DFT results

When indium incorporated on the tin sublattice in Fe2SnU2 (P4/mbm, tetragonal) (doped with 25% indium) is calculated with HISS (remark: doubtful: the average over energy may be far from the value at the Fermi level itself, and can even change the other way), the density of states within about 0.4 eV of the Fermi energy is 0.474 states/eV per atom.
We ran r²SCAN+rVV10 on Ga3Y4Zn(100) (Imm2, orthorhombic) (d_slab = 4.0 Å) and found that its density of states within about 0.2 eV of the Fermi energy is 0.940 states/eV per atom.
We ran GGA-PBEsol on the (10-10) surface of Ru2Ir2CuAl3 (R-3m) (6.1 Å film) and found that its WF is 4.74 eV.
When Pt5Ta(100) (Cmmm, orthorhombic) (d_slab = 9.8 Å) is calculated with r2SCAN meta-GGA, the density of states within about 0.2 eV of the Fermi energy is 0.745 states/eV per atom.
When Au2CaSn2Sr(11-20) (P-3m1, trigonal) (d_slab = 7.2 Å) is calculated with GGA-PBEsol, the surface energy γ is 0.95 J/m^2.
We ran HSE06 hybrid DFT on a (11-20)-cut slab of MgO6Ti3 (film thickness ~8 Å, plane indexed on the ordered lattice, Se replacing the outermost O atoms) and found that its calculated band-gap energy is 0.88 eV.
When Sc7In (Fm-3m) is calculated with GGA-PBEsol (remark: doubtful: the average over energy may be far from the value at the Fermi level itself, and can even change the other way), the density of states within about 0.4 eV of the Fermi energy is 1.562 states/eV per atom.
We ran SevenNet-l3i5 (machine-learned potential) on Cd2HgS2Te(100) (I-4m2, tetragonal) (d_slab = 4.3 Å) and found that its surface energy γ is 0.15 J/m^2.
We ran HSE06 hybrid DFT on a neutral ruthenium vacancy (next to 8 Al) in Al2Ru3Ti (P4/mmm, tetragonal) (calculated in a cell of 24 atoms) (remark: doubtful) and found that its density of states within about 0.4 eV of the Fermi energy is 0.361 states/eV per atom.
We ran r2SCAN meta-GGA on niobium incorporated on the molybdenum sublattice in molybdenum hemicarbide (P-31m, trigonal) (on 1 of 18 sublattice sites) and found that its density of states within about 0.4 eV of the Fermi energy is 0.588 states/eV per atom.
We ran rMS-RPBEl on AgAlHg2Se4(100) (I-42m, tetragonal) (d_slab = 9.0 Å) and found that its electron affinity (EA) is 4.42 eV.
When In4Sb2Te9 (C2/m, monoclinic) is calculated with r²SCAN+D3(BJ), the D_calc is 6.407 g/cm^3, the mean nearest-neighbour (NN) spacing is 2.932 angstrom, the a-axis length is 7.337 angstrom, the b lattice parameter is 12.71 angstrom, the cell length c is 10.29 angstrom and the angle β between the conventional lattice vectors a and c is 90.11 deg.
When strontium incorporated on the lanthanum sublattice in La2NiRu3 (R-3m, rhombohedral) (on 1 of 8 sublattice sites) is calculated with r2SCAN meta-GGA, the density of states within about 0.4 eV of the Fermi energy is 0.861 states/eV per atom.
When sulfur incorporated on the nitrogen sublattice (next to 1 Ta and 5 Zr) in N6TaZr5 (Pm, monoclinic) (on 1 of 12 sublattice sites) is calculated with r2SCAN meta-GGA, the substitution energy is 2.49 eV.
When the (100) surface of FrLiZnPo2 (I-4m2) (4.6 Å film) is calculated with SG4, the electron affinity (EA) is 3.06 eV.
We ran optB86b-vdW on the (110) surface of NbP2 (C2/m) (12.0 Å film) (remark: doubtful: it includes the strain energy of another functional's geometry) and found that its surface energy γ is 1.86 J/m^2.
When Au substituting for Mo (11-fold site) in Mo3Al8 (C2/m) (11.1% Au) is calculated with vdW-DF-cx, the density of states within about 0.4 eV of the Fermi energy is 0.298 states/eV per atom.
When Al5AsGa3N7 (Cm, monoclinic) is calculated with DFT-LDA, the density of states within about 0.4 eV of the Fermi energy is 0.033 states/eV per atom.
We ran GGA-PBEsol on a neutral silver vacancy (12-fold site) in Ag4CaP2 (Cmmm, orthorhombic) (calculated in a cell of 35 atoms) and found that its greatest distance moved by any host atom is 0.127 angstrom.
When Al2BaGe2(100) (I4/mmm, tetragonal) (d_slab = 8.5 Å) is calculated with r2SCAN meta-GGA, the calculated band-gap energy is 0.00 eV.
When phosphorus incorporated on the tin sublattice in dicalcium stannate (Pbam, orthorhombic) (on 1 of 4 sublattice sites) is calculated with HSE06 hybrid DFT, the calculated widest gap in the density of states around E_F is 3.215 eV and the calculated E_gap (HOMO-LUMO) is 0.000 eV. Experiment gives undoped Ca2SnO4 (Pbam) a band gap of 5.05 eV.
When N4Ti2VZr(11-20) (R-3m, rhombohedral) (d_slab = 4.5 Å) is calculated with r2SCAN meta-GGA, the WF is 3.15 eV.
We ran PET-MAD-S 1.6 (machine-learned potential) on IrRhZnSi (F-43m) and found that its volume per atom is 12.9 A^3/atom.
We ran r2SCAN meta-GGA on bismuth incorporated on the platinum sublattice in L12 Pt3Ti (Pm-3m, cubic) (on 1 of 24 sublattice sites) and found that its density of states within about 0.4 eV of the Fermi energy is 0.838 states/eV per atom.